{"formula": "GaAl₆As₇", "sg": "I4̄m2", "case": "neutral As vacancy (site 4 of 4), 28-atom cell, from the pure elements", "xc": "DFT-PBEsol", "formation energy [eV]": 3.58}
{"formula": "Zr₃TiWSi₃", "sg": "P6̄c2", "case": "neutral Si self-interstitial, 32-atom cell, from the pure elements", "xc": "DFT-PBEsol", "formation energy [eV]": 0.14}
{"formula": "BaHBr2", "sg": "P2/m", "case": "neutral H vacancy, 32-atom cell, from the pure elements", "xc": "SevenNet-0 (machine-learned potential)", "formation energy [eV]": 2.04}
{"formula": "LaNi₃Cu", "sg": "Imma", "case": "neutral Ni vacancy (6-fold site), 30-atom cell, from the pure elements", "xc": "hybrid DFT (HSE06)", "remark": "doubtful: it includes the strain energy of another functional's geometry", "formation energy [eV]": 0.71}
{"formula": "YHfGe", "sg": "P4/nmm", "case": "neutral Y vacancy, 24-atom cell, from the pure elements", "xc": "PET-OMat-S (machine-learned potential)", "formation energy [eV]": 3.23}
{"formula": "PbHgZn₂Te₄", "sg": "Pmm2", "case": "neutral Hg-on-Pb antisite, 32-atom cell, from the pure elements", "xc": "hybrid DFT (HSE06)", "remark": "doubtful: it includes the strain energy of another functional's geometry", "formation energy [eV]": -0.24}
{"formula": "AlB2-type NbB₂", "sg": "P6/mmm", "case": "neutral B vacancy, 24-atom cell, Nb-rich", "xc": "AM05", "remark": "doubtful: it includes the strain energy of another functional's geometry", "formation energy [eV]": -0.48}
{"formula": "WFePd₆", "sg": "P4/mmm", "case": "neutral Pd vacancy (next to 4 Fe and 8 Pd), 32-atom cell, from the pure elements", "xc": "DFT-PBEsol", "formation energy [eV]": 2.02}
{"formula": "AgCu₂", "sg": "I4/mmm", "case": "neutral Ag vacancy, 27-atom cell, Cu-rich", "xc": "DFT (r2SCAN)", "formation energy [eV]": 1.21}
{"formula": "ZrSnS₄", "case": "neutral Zr vacancy in a sheet, 36-atom cell, from the pure elements", "xc": "DFT-PBEsol", "formation energy [eV]": 6.51}
{"formula": "Pd₂CuSn", "sg": "P4/mmm", "case": "neutral Sn vacancy, 32-atom cell, from the pure elements", "xc": "DFT-PBEsol", "formation energy [eV]": 1.86}
{"formula": "CaNiSb₂", "sg": "P4/nmm", "case": "neutral Sb vacancy (4-fold site), 32-atom cell, from the pure elements", "xc": "DFT-PBEsol", "formation energy [eV]": 2.83}